Simulation summary

- monoclinic HfO2 (space group P21/c), Lu on Hf's site next to Zr on Hf's site, charge 0, spin 1/2, about C1 symmetry, nucleus: O with 2 Hf at 2.00 to 2.09 Å and 1 Lu at 2.14 Å, 2.86 Å from the atom with the most spin: DD-PBE0 on HSE06 geometries isotropic ¹⁷O HFCC -4.47 MHz, anisotropic ¹⁷O hyperfine coupling constant b (A∥ = a + 2b) -4.69 MHz, ¹⁷O CQ 1.06 MHz, N↑ − N↓ in the atom's Voronoi cell 0.026 electrons